Simulation summary

Compound	System	Method	Remark	Result
wurtzite CdSe (P63mc) with an Ga-for-Cd substitution level of 2.78%, 4.9×10²⁰ per cm³	host at its undoped r2SCAN+rVV10 lattice constants, with regularly spaced neutral dopants	DFT-r2SCAN	not checked against measurements	mean lattice strain Δa/a on cell relaxation -0.025 %; strain along the c axis if the cell were allowed to relax 0.051 %; strain normal to the c axis if the cell were allowed to relax -0.063 %; fractional lattice constant change divided by dopant number density -0.51 Å3; calculated band gap change due to dopant-induced lattice strain alone -0.001 eV
clean m-ZrO2(-111)	Si atom (bonded to H and 3 C) of intact adsorbed SiHMe3, at a coverage of 0.75/nm²	PBEsol ΔSCF on r2SCAN+rVV10 geometries	not checked against measurements; at best metastable, as a reacted form is lower	core-level Si 2p3/2 binding-energy shift (relative to Si bonded to H and 3 C in gaseous SiHMe3) -0.14 eV